Calculated properties

DFT-PBEsol run on V₂CrMn (110) in Fm3̄m, 6.1 Å film finished: density of states within about 0.2 eV of the Fermi level = 1.298 states/eV per atom
rev-vdW-DF2 run on CrSnO₂ in P6₃/mmc, Sb_Sn defect, 1 in 8 finished: density of states within about 0.4 eV of the Fermi level = 0.155 states/eV per atom, spin polarisation near the Fermi level = 27.59 %, net spin moment of the cell = 23.67 μB, largest spin moment on one atom = 2.870 μB
optB88-vdW run on LiInMn4Rh6 in I4/mmm finished: net magnetic moment = 1.3 μB/atom
TASK run on BeZn₂Te₃ (112̄0) in P3m1, 6.3 Å film finished: electron affinity = 3.0 eV